With PBEsol (partly with r2SCAN force constants) + T-matrix and Boltzmann transport, we obtain for a vanadium substitutional on aluminum in wurtzite AlN (neutral, 2 unpaired electrons, 1e20 defects/cm³, averaged over directions) (remark: the same calculation in r2SCAN missed its lab check; leaves out scattering by the defect's spin or reorientation) a phonon thermal conductivity degradation (T = 300 K) of 46 % and an excess thermal resistivity at 300 K of 2.7 m K/kW.
With r2SCAN+rVV10, we obtain for the reaction O-H* + MoO2Br2 → O-MoO2Br* + HBr on a-SiO2 (4.1 OH/nm²) (1.45 nm² cell) (remark: this method missed its lab check on barriers; one patch of a glass that a learned potential made; the slab has a lower form) a reaction barrier from the adsorbed state of 0.84 eV and an apparent barrier (transition state vs. separated reactants) of -0.05 eV.